First-principles data

Calculations on PbGe3O8 (C2/m) (+0.8% uniaxial strain along [010]) with SCAN yield a conduction-band effective mass of 0.17 m_0.
With MS0, we obtain for SnCdCl6 (R-3) a photon energy at which the absorption coefficient reaches 10 μm⁻¹ of 3.405 eV, a R at 589 nm of 11.93 %, a refractive index at 589 nm of 2.055, an absorption index k at 589 nm of 0.000, a refractive index at 193 nm of 2.246 and an absorption index k at 193 nm of 0.873.